DFT results

At the PBEsol level, Ti₂CaSrO₆ [Pmn2₁, No. 31] shows a formation energy from the elements of -3.27 eV per atom.
At the r2SCAN level, PtCo₂Ti₃Si₃ [Cm, No. 8] (+3% strain along [001], no Poisson relaxation) shows a calculated band gap E_g of 0.00 eV.
At the r2SCAN level, Mg6GaAl [P4/mmm] shows a volume per atom of 20.3 A^3/atom.
At the SCAN level, PtRuP [F-43m, No. 216] shows a density of electronic states g(E) within roughly 0.2 eV on either side of the Fermi level of 0.328 states/eV per atom and an average v_F of 8.970 10⁵ m/s.